{"formula": "orthorhombic AlBiSe", "sg": "Cmc2₁", "xc": "OFR2", "remark": "doubtful: it includes the strain energy of another functional's geometry", "formation enthalpy [eV per atom]": -0.42}